* indium (P6₃/mmc), relaxed from P63/mmc: PET-OMAD-S (machine-learned potential) (remark: doubtful) energy relative to the I4/mmm phase 5.27 meV per atom